Q: What does r2SCAN give for the (010) surface plane of Ag2Mo2O7 (space group P-1) (O termination above O and Ag, from the bulk band edges)?
A: The valence band maximum below the vacuum level is 7.3 eV.

Task: estimate the HSE06 result for the (102) surface plane of BaFMnP (space group P4/nmm) (MnF termination above Ba, from the bulk band edges).
Answer: valence band maximum below the vacuum level 3.6 eV

Q: What does r2SCAN give for the (210) surface plane of orthorhombic O5TiY2 (4 O termination above O, from the bulk band edges)?
A: The valence band maximum below the vacuum level is 6.6 eV.

Q: What does r²SCAN+rVV10 give for the (001) surface plane of PbSe (space group Cmcm) (a half layer of PbSe termination above PbSe, from the bulk band edges)?
A: The valence band maximum below the vacuum level is 5.0 eV.

Task: estimate the HSE06 result for the (001) surface of Tl3SbS4 (space group P-1) (ending in Tl over S, from the bulk band edges).
Answer: valence band maximum below the vacuum level 5.3 eV

Task: estimate the HSE06 result for the (001) surface of MgGaVO4 (space group Imma) (ending in Ga over V2O4, from the bulk band edges).
Answer: valence band maximum below the vacuum level 5.6 eV

Task: estimate the r2SCAN result for the (11-22) surface plane of O6PdSrTe (space group P312) (O termination above 2 O, from the bulk band edges).
Answer: valence band maximum below the vacuum level 6.8 eV

Task: estimate the HSE06 result for the (33-1) surface plane of CdHg2S3 (space group Cc) (CdHg2S3 termination above CdHg2S3, from the bulk band edges).
Answer: valence band maximum below the vacuum level 6.3 eV

Q: What does HSE06 give for the (001) surface plane of La3O7W (space group P21/m) (a half layer of O termination above O and O, from the bulk band edges)?
A: The valence band maximum below the vacuum level is 3.5 eV.

Task: estimate the HSE06 result for the (10-10) surface plane of CsO8S2V (space group P-3) (O termination above SO, from the bulk band edges).
Answer: valence band maximum below the vacuum level 7.8 eV

Q: What does HSE06 give for the (110) surface plane of Cu2MgSnTe4 (space group I-42m) (MgSnTe2 termination above Cu2Te2, from the bulk band edges)?
A: The valence band maximum below the vacuum level is 5.4 eV.

Q: What does HSE06 give for the (011) surface of Ba3Si2B6O16 (space group P-1) (ending in half a plane of Ba over B, from the bulk band edges)?
A: The valence band maximum below the vacuum level is 6.0 eV.

Q: What does r2SCAN give for the (110) surface plane of H5MnRb3 (space group I4/mcm) (Rb2H2 termination above Rb, from the bulk band edges)?
A: The valence band maximum below the vacuum level is 4.0 eV.

Q: What does r2SCAN give for the (010) surface plane of IrO6PdSr3 (space group C2/c) (Sr2O2 termination above Sr, from the bulk band edges)?
A: The valence band maximum below the vacuum level is 2.6 eV.

Task: estimate the r²SCAN+rVV10 result for the (131) surface plane of In3Sc2Se6Y (space group C2/m) (2 Se termination above YSc2In3Se2, from the bulk band edges).
Answer: valence band maximum below the vacuum level 3.6 eV

Task: estimate the HSE06 result for the (001) surface plane of Ba2Bi2OSr2 (space group I4/mmm) (Ba termination above Bi, from the bulk band edges).
Answer: valence band maximum below the vacuum level 3.3 eV

In the lab, S2Sn (P-3m1) shows an ionisation energy of 6.44 eV (single crystal, 300 K, slight surface contamination, possible band bending, XPS).
Task: estimate the r²SCAN+rVV10 result for the (0001) surface plane of S2Sn (space group P63/mmc) (S termination above Sn, from the bulk band edges).
Answer: valence band maximum below the vacuum level 7.1 eV

Q: What does r²SCAN+U give for the (100) surface plane of F4InV (space group C2/c) (a half layer of In termination above F, from the bulk band edges)?
A: The valence band maximum below the vacuum level is 4.9 eV.

Q: What does r2SCAN give for the (20-1) surface of Sr2Cu(AsO4)2 (space group C2/m) (ending in Sr over O, from the bulk band edges)?
A: The valence band maximum below the vacuum level is 5.1 eV.

Q: What does HSE06 give for the (10-11) surface plane of hexagonal CrSi2 (2 Si termination above Si, from the bulk band edges)?
A: The valence band maximum below the vacuum level is 5.0 eV.

Task: estimate the r²SCAN+rVV10 result for the (100) surface of SO3 (space group P21/c) (ending in half a plane of O over half a plane of S, half a plane of O, half a plane of S, half a plane of O and 2 O, from the bulk band edges).
Answer: valence band maximum below the vacuum level 9.7 eV

Task: estimate the r2SCAN result for the (201) surface plane of pyrite-type N2Si (N termination above N and 2 Si, from the bulk band edges).
Answer: valence band maximum below the vacuum level 6.9 eV

Q: What does r²SCAN+U give for the (112) surface plane of NiO4S (space group Cmcm) (O termination above O, from the bulk band edges)?
A: The valence band maximum below the vacuum level is 8.3 eV.

Q: What does HSE06 give for the (101) surface plane of Ba3Fe2O6 (space group I4/mmm) (FeO termination above O, from the bulk band edges)?
A: The valence band maximum below the vacuum level is 5.1 eV.